formula; space group; functional; result
Bi₂S₂IBr; Pmm2; a calculation of effective masses (r2SCAN on HSE06+D3's structure, without spin-orbit coupling); "mean hole mass 0.73 mₑ; density-of-states mass of the electrons 0.87 mₑ; electron mass in the lightest direction 0.08 mₑ; electron mass in the heaviest direction 1.83 mₑ; electrons' distance to the next band at their edge 0.01 eV; density-of-states mass of the holes 1.76 mₑ"
Li2TeI6; R-3; r2SCAN+rVV10, averaged at 300 K; mean hole mass 1.81 mₑ
In4Te4SeS; Pc; r2SCAN+rVV10, averaged at 300 K; mean hole mass 0.73 mₑ
Mn₂ZnAs₂; P2/m; r2SCAN, averaged at 300 K; mean hole mass 0.53 mₑ
Tl₂Ti₄O₉; C2/m; r2SCAN, averaged at 300 K; mean hole mass 4.09 mₑ
TiGeTe₄; Cmc2₁; r2SCAN+rVV10, averaged at 300 K; mean hole mass 0.60 mₑ
tetragonal silver mercuric iodide; -; r2SCAN, averaged at 300 K; mean hole mass 1.01 mₑ
tetragonal tin(II) oxide; -; r2SCAN, averaged at 300 K; mean hole mass 1.40 mₑ
GaTeBr; Pnnm; r2SCAN+rVV10, averaged at 300 K; mean hole mass 0.81 mₑ
rubidium tin tribromide; Pnma; r2SCAN+rVV10, averaged at 300 K; mean hole mass 0.19 mₑ
NaCdP; Pnma; r2SCAN, averaged at 300 K; mean hole mass 0.62 mₑ
RbTaO3; Pm-3m; r2SCAN, averaged at 300 K; mean hole mass 2.099 mₑ